C guest atom in an interstitial hole of the asymmetric 64° (8 -9 1 12)/(3 2 -5 -18) grain boundary of A3 (hcp) Ru, site no. 55 of 106 in order of increasing energy from a machine-learning potential, 0.8 solutes per nm² by DFT (PBEsol) (remark: not checked against measurements) => impurity segregation energy from the most stable site in the ruthenium bulk (negative if the impurity is bound) -0.68 eV